Computed values

| crystal | case | functional | remark | core-level Ba 3d binding-energy shift (relative to Ba on Hf's site at charge -2) [eV] |
|---|---|---|---|---|
| baddeleyite-type HfO2 | Ba-Cu pair (Ba_{Hf}–Cu_{i}), charge -3, atom: Ba with 7 O at 2.39 to 2.63 Å and 1 Cu at 2.97 Å, part of the defect | PBEsol ΔSCF on r2SCAN geometries | such values missed their lab check, which had only other elements | -0.08 |